1. SnBiSbSe4, free-standing 2D crystal: revPBE (remark: doubtful) conduction band minimum below the vacuum level 4.84 eV
2. plumbous iodide, free-standing 2D crystal, biaxial in-plane strain ε = +2%: PBE+D3(BJ) conduction band minimum below the vacuum level 3.97 eV
3. CdZnF4, sheet: DFT (PBE) conduction band minimum below the vacuum level 4.87 eV
4. Hf2Sn2S3Se5, free-standing 2D crystal: DFT (LDA) conduction band minimum below the vacuum level 5.48 eV
5. CrPSe4, free-standing 2D crystal, biaxial in-plane strain ε = +6%: MS2 conduction band minimum below the vacuum level 5.14 eV
6. Bi3SbTe6, free-standing 2D crystal, εxx = +2%, other strain components zero, x ∥ shortest lattice vector: HSE06@PBE conduction band minimum below the vacuum level 4.44 eV
7. SbAsSeTe2, sheet, on the lattice of SbScSeTe2: DFT (PBEsol) conduction band minimum below the vacuum level 4.31 eV
8. HfSn3S8, free-standing 2D crystal: DFT (r2SCAN) conduction band minimum below the vacuum level 5.77 eV
9. GeBiSbTe4, free-standing 2D crystal, -1% in-plane uniaxial strain perpendicular to the shortest lattice vector: DFT (LDA) (remark: doubtful) conduction band minimum below the vacuum level 5.15 eV
10. indium monobromide, free-standing 2D crystal: revPBE conduction band minimum below the vacuum level 2.51 eV
11. vanadium oxymonochloride, free-standing 2D crystal: DFT (r2SCAN) conduction band minimum below the vacuum level 5.56 eV
12. Al5InTe3Se3, free-standing 2D crystal, biaxial in-plane strain ε = +2%: DFT (r2SCAN) (remark: doubtful) conduction band minimum below the vacuum level 3.67 eV
13. Bi2SSeTe, free-standing 2D crystal: hybrid DFT (HSE06) (remark: doubtful) conduction band minimum below the vacuum level 4.48 eV
14. Bi2Te2Se, free-standing 2D crystal, biaxial in-plane strain ε = +1.6%: DFT (PBEsol) conduction band minimum below the vacuum level 4.84 eV
15. PtSSe, free-standing 2D crystal: DFT (PBEsol) (remark: doubtful) conduction band minimum below the vacuum level 4.81 eV
16. moly disulfide, free-standing 2D crystal, biaxial in-plane strain ε = +2.4%: HSE06@PBE conduction band minimum below the vacuum level 4.30 eV
17. GeSb2Se4, free-standing 2D crystal, +2% in-plane uniaxial strain perpendicular to the shortest lattice vector: DFT (r2SCAN) (remark: doubtful) conduction band minimum below the vacuum level 4.83 eV
18. tin(II) oxide, free-standing 2D crystal: DFT (PBE) conduction band minimum below the vacuum level 2.36 eV
19. Hf2Ti2S4TeSe3, free-standing 2D crystal, uniaxial strain εxx = +0.75%, x ∥ shortest lattice vector: DFT (r2SCAN) (remark: doubtful) conduction band minimum below the vacuum level 5.41 eV
20. AgP2BiSe6, free-standing 2D crystal, biaxial in-plane strain ε = -1.5%: HSE06@PBE (remark: doubtful) conduction band minimum below the vacuum level 3.87 eV
21. TaReS2Se2, free-standing 2D crystal: DFT (r2SCAN) conduction band minimum below the vacuum level 4.41 eV
22. diarsenic triselenide, free-standing 2D crystal, εxx = +2.4%, other strain components zero, x ∥ shortest lattice vector: DFT (LDA) conduction band minimum below the vacuum level 4.86 eV
23. germanium disulphide, free-standing 2D crystal, -1.5% in-plane uniaxial strain perpendicular to the shortest lattice vector: DFT (r2SCAN) conduction band minimum below the vacuum level 3.94 eV
24. Sb2Ge3O9, free-standing 2D crystal, +0.5% in-plane uniaxial strain perpendicular to the shortest lattice vector: DFT (r2SCAN) conduction band minimum below the vacuum level 2.01 eV